First-principles data

RPBE run on F diffusion along the Σ11 (113)[1-10] symmetric tilt grain boundary in bcc Mo (remark: the same calculation in r2SCAN missed its lab check) finished: Q along [1-10] (formation + migration) = 0.32 eV, Q along [33-2] (formation + migration) = 2.33 eV, activation energy difference relative to bulk diffusion, along the easiest direction = -0.39 eV, activation energy in the easiest direction minus the bulk value, plus the segregation energy = -2.86 eV
PBE0-D3(BJ)//ωB97X-D3(BJ) run on gas-phase dissociative ionization e⁻ + TaCl3(NMe2) → TaCl3 + NMe2⁺ (rearranged) + 2 e⁻ (remark: not checked against measurements; a ground state's spin is unsure) finished: thermochemical threshold at 0 K = 9.68 eV
RPBE on r²SCAN geometries run on InP (F-43m), struck P lattice atom, bonded to 4 In, 144-atom cell at 0 K, kicked along [-0.2 -1 -0.57], 29° from pointing at a bonded neighbour, on a line that passes 1.2 Å from the In atom 2.2 Å ahead, one trajectory after a recoil of 14.3 eV (remark: not checked against measurements) finished: total formation energy of the relaxed residual defects = 4.62 eV
RPBE on r²SCAN geometries run on Br/Ge(100) at a coverage of 1.6 nm⁻² (substrate initially bare with p(2×2) buckled dimers), recoil ejection of Br from the surface, kick along the outward normal to the Br atom, which has 1 Br-Ge bond to the surface and is outermost, 1.28 nm² cell at 0 K (remark: the same calculation in r2SCAN missed its lab check on differences between elements' cohesive energies) finished: unrelaxed removal energy of neutral Br (all atoms fixed) = 2.94 eV
HSE06 on r²SCAN geometries run on GaN (P63mc), O_i at a perfect screw dislocation on the basal plane, Burgers vector 1/3⟨11-20⟩, line along ⟨11-20⟩, core structure: shuffle set, in the middle of a six-membered ring, one defect per 12.7 Å of line (remark: the same calculation in r2SCAN missed its lab check in Si; the core shifts or is rebuilt, so it depends on the defects' spacing) finished: dislocation binding energy for a Fermi level 0.16 eV above the valence band maximum, positive if attractive = 2.54 eV, dislocation binding energy for a Fermi level 2.98 eV above the valence band maximum, positive if attractive = 3.47 eV
r²SCAN run on InN:Te (P6₃mc) with [Te] = 8.9×10²⁰ cm⁻³ (2.78% of N sites), periodic array of neutral dopants, at the undoped r2SCAN lattice, site symmetry 3m (remark: not checked against measurements) finished: mean NN distance d_NN of Te = 2.672 Å, smallest interatomic separation between Te and its nearest neighbors (NN) = 2.660 Å, largest distance from Te to a nearest neighbor = 2.709 Å, displacement of the Te atom from its ideal lattice site = 0.15 Å, mean nearest-neighbour distance at the substitution site in the pristine host = 2.163 Å
PBEsol on rescaled r²SCAN geometries run on Pt2Si (I4/mmm), free-standing 0.81 nm thick (112) film, 4 atomic layers, 300 K, current along [1-10] (remark: not checked against measurements) finished: ballistic Landauer conductance per width = 5.85 G₀/nm, ballistic electrical conductance divided by cross-section area = 0.558 ×10¹⁵ S/m², (G_bal/A)/(G_bal/A)_bulk = 1.03, conductivity normalised by its bulk value at the same constant τ = 0.712
harmonic transition-state theory on r²SCAN+rVV10//rev-vdW-DF2 run on reaction Al(dmap)I2* → AlI2* + dmap* on Al/Cu-terminated θ-CuAl2(101), dmap: 1-dimethylamino-2-propoxide (remark: the same calculation in rev-vdW-DF2 missed its lab check on barriers; an earlier saddle may be higher) finished: log10 k_f(200 °C) in s⁻¹ = 2.2, log10 k_f(300 °C) in s⁻¹ = 4.2, log10 k_f(400 °C) in s⁻¹ = 5.6, log10 of the reverse rate coefficient in s⁻¹ per surface site at 300 °C, for unit coverages of the reacting species = 5.5, log10 of the reactive sticking probability at 300 °C = -0.2
r²SCAN on r²SCAN+rVV10 geometries run on bare Pt(111) surface, N atom (bonded to 2 C, and to Pt of the surface) of intact adsorbed pyridine, coverage 0.94 per nm² finished: ground-state Bader charge of N = -1.13 e, Bader charge on core-ionised N, counting the hole's positive charge = -1.15 e, change in adsorbate Bader electron population from the ground state to the core-hole state (overestimates electron transfer) = 0.84
optB88-vdW//rev-vdW-DF2 run on MoSi2(110) surface step CH3CH2CH2(a) → CH3CHCH2(a) + H(a) (tetragonal phase, Mo/Si-terminated) (remark: not checked against measurements) finished: ΔE of reaction with adsorbates at infinite separation = 0.09 eV
r²SCAN run on amorphous phase of In-Ga-Zn-O with 3:1:1 cation stoichiometry, Ga atom (bonded to 4 O; 3.86 Å from the defect) at an O vacancy (charge +2; the missing O was bonded to 2 In and 1 Ga; nearest metals Ga at 2.1 Å, In at 2.2 Å, In at 2.3 Å, In at 3.2 Å and Zn at 3.3 Å) (remark: such values missed their lab check; a learned potential made the glass; includes a lasting rearrangement of the glass) finished: ⁷¹Ga quadrupole coupling constant (C_Q) = -18.2 MHz, asymmetry parameter of the nuclear quadrupole interaction = 0.29
r²SCAN run on WC (P-6m2), WC-type structure, in shear on (10-11) along [-12-10], other stresses relaxed finished: ε_⊥ (normal to the slip plane) at shear strain γ = 1.4% = 0.0 %, ε_⊥ (normal to the slip plane) at shear strain γ = 3.5% = 0.1 %, ε_⊥ (normal to the slip plane) at shear strain γ = 7% = 0.3 %, ε_⊥ (normal to the slip plane) at shear strain γ = 10.5% = 0.7 %, ε_⊥ (normal to the slip plane) at shear strain γ = 14% = 1.3 %, ε_⊥ (normal to the slip plane) at shear strain γ = 17.5% = 1.9 %